{"compound": "Ba₂PtBi₂", "space_group": "C2/m", "method": "r²SCAN+rVV10", "unscreened Drude plasma energy [eV]": 2.35, "lowest bare plasma energy over all polarisations [eV]": 1.33, "lowest plasmon frequency [eV]": 10.72, "total solar absorptance of an opaque surface [%]": 59, "daylight transmittance of a 10 nm film [%]": 40, "hyperbolic bandwidth [eV]": 0.00}